First-principles data

1. solid In2(C8H18As)2(Et)4 (C8H18As has SMILES CC(C)(C)[As-]C(C)(C)C), crystalline molecular solid, P2/c symmetry, primitive-cell Z = 2: rev-vdW-DF2 mean In-C bond length 2.219 Å, mean In-As bond length 2.743 Å, shortest intermolecular C-H contact 2.74 Å, shortest intermolecular H-H contact 2.37 Å, shortest intermolecular C-C contact 3.60 Å